Calculated properties

O dangling bond with two Hf back bonds close to the interface of amorphous HfO₂ on monolayer WS₂, 1.2 Å into the amorphous HfO2 from interface 1, total charge 0, reaction: O-H + H′2 → O-H′ + HH′ by HSE06+D3(BJ) (remark: one path at one site in one model; not checked against measurements) → relative energy of the initial configuration (zero: neutral passivated defect alone + gaseous H₂) 0.05 eV, E(TS) w.r.t. isolated passivated site (q = 0) + gas-phase H₂ 1.34 eV, final-state energy relative to the isolated neutral passivated site and gas-phase H₂ 0.05 eV
Ga3≡N• dangling bond near the SiO₂/polar GaN interfaces, 0.8 Å into the GaN from interface 2, the N face, (000-1), of GaN against SiO2, total charge 0, reaction: N-H + H′2 → N-H′ + HH′ by DFT-HSE06 (remark: one path at one site in one model; not checked against measurements) → relative energy of the initial configuration (zero: neutral passivated defect alone + gaseous H₂) 0.01 eV, E(TS) w.r.t. isolated passivated site (q = 0) + gas-phase H₂ 2.26 eV, final-state energy relative to the isolated neutral passivated site and gas-phase H₂ 0.01 eV
O dangling bond (backbond to one Si) near the SiO₂-on-Si(110) interface, 5.7 Å into the amorphous SiO2 from interface 1, total charge 0, reaction: O-H + H′2 → O-H′ + HH′ by DFT-HSE06 (remark: one path at one site in one model; this method missed its lab check) → relative energy of the initial configuration (zero: neutral passivated defect alone + gaseous H₂) 0.09 eV, E(TS) w.r.t. isolated passivated site (q = 0) + gas-phase H₂ 2.88 eV, final-state energy relative to the isolated neutral passivated site and gas-phase H₂ 0.09 eV
threefold-coordinated Ge with two Si and one Ge neighbours and an unpaired dangling bond, near SiO₂ on relaxed Si₀.₅Ge₀.₅(001), 0.9 Å into the Si0.5Ge0.5 from interface 1, total charge 0, reaction: Ge-H + H′2 → Ge-H′ + HH′ by DFT-r2SCAN (remark: one path at one site in one model; the same calculation in HSE06 missed its lab check) → relative energy of the initial configuration (zero: neutral passivated defect alone + gaseous H₂) 0.00 eV, final-state energy relative to the isolated neutral passivated site and gas-phase H₂ 0.00 eV
an O dangling bond (backed by one Hf) near the interface of amorphous HfO2 on monolayer MoS2, 1.4 Å into the amorphous HfO2 from interface 1, total charge 0, reaction: O-H + H′2 → O-H′ + HH′ by HSE06+D3(BJ) (remark: one path at one site in one model; not checked against measurements) → relative energy of the initial configuration (zero: neutral passivated defect alone + gaseous H₂) 0.20 eV, final-state energy relative to the isolated neutral passivated site and gas-phase H₂ 0.20 eV